Computed values

Hf1 O4 Zr1 (space group P2₁), Se-on-O substitution, ordered alloy, lattice site 2a, coordination shell Zr ×2, Hf ×1, O ×1 at avg. 2.21 Å by DD-RSH-CAM (remark: this charge state isn't settled) => shortest Se–Zr bond length, q = -1 2.43 angstrom, Se off-site displacement, q = -1 0.45 angstrom, shortest Se–Zr bond length, q = -2 2.44 angstrom, Se off-site displacement, q = -2 0.34 angstrom
a-InGaZnO (In:Ga:Zn = 3:1:1), O atom (bonded to 2 In, 1 Ga and 1 Zn; 2.63 Å from the defect) at an O vacancy (charge 0; the missing O was bonded to 2 In, 1 Ga and 1 Zn; nearest metals Ga at 1.4 Å, In at 2.0 Å, In at 2.2 Å, Zn at 2.6 Å and Ga at 3.2 Å) by LAK on r2SCAN geometries (remark: such values missed their lab check; a learned potential made the glass; it may ionize in a larger cell) => C_Q(¹⁷O) -2.09 MHz
zincite (ZnO), complex of a Li-on-Zn substitution and a Li-on-Zn substitution, charge -1, spin 1/2, about C1 symmetry, nucleus: Zn with 4 O at 1.95 to 1.98 Å, 1.98 Å from the atom with the most spin by DD-PBE0 on HSE06 geometries => eQV_zz/h (⁶⁷Zn) 11.3 MHz, Voronoi spin population of the atom 0.007 electrons
the reaction CH3F* → CH3* + F* on Si-terminated ZrSi2(021) (axes c < a < b) by rev-vdW-DF2 (remark: not checked against measurements) => reaction energy for separately adsorbed reactants and products -2.65 eV
Mg_n (n = 4) on O-precovered Ru(0001) (¼ ML O in hcp hollows, 2×2 periodicity) by r2SCAN+rVV10 (remark: the slab's magnetism may be an artefact; this method missed its lab check; reactions weren't searched for, so a lower one may exist) => ΔE (surface-bond-breaking vs lowest-energy intact configuration) -3.07 eV
bare θ-TaN(0001), ending in Ta, surface Ta atom (bonded to 3 N, and to Ru of the adsorbate; level with the adsorbate-free surface's top heavy atom; one of 3 alike) beside reacted RuO4 (split into Ru (on Ta) and 4 × O (on Ta)), adsorbed at a surface density of 1.12 × 10¹⁴ per cm² by PBEsol ΔSCF on r2SCAN+rVV10 geometries (remark: its lab check passed, but had no case like this; the surface is metastable, as it has a lower form; other products may be lower) => Ta 4f7/2 binding energy shift relative to the substrate peak -0.56 eV
the reaction Ir(CH2CHCHCH2)(Cp)* → Ir(CH2CHCCH2)(Cp)* + H* on Ir(211) precovered with 7.7 NH per nm², 1.82 nm² cell by r2SCAN+rVV10//rev-vdW-DF2 (remark: the same calculation in rev-vdW-DF2 missed its lab check on clean surfaces' barriers; the barrier may be too high, as the path starts above the reactants' lowest state; any barrier to entering the layer is left out) => TS energy vs. gas-phase reactant -1.45 eV
isolated Ir atom adsorbed on the basal plane of single-layer 1T-ZrS₂ by transition-state theory on rev-vdW-DF2 (remark: the same calculation in r2SCAN+rVV10 missed its lab check on barriers; the prefactor is assumed, and may be tenfold off) => surface-diffusion hop rate per path, lowest-barrier direction, 25 °C 1200 s⁻¹, surface-diffusion hop rate per path, lowest-barrier direction, 100 °C 140000 s⁻¹, surface-diffusion hop rate per path, lowest-barrier direction, 250 °C 3.2e+07 s⁻¹, surface-diffusion hop rate per path, lowest-barrier direction, 400 °C 7.1e+08 s⁻¹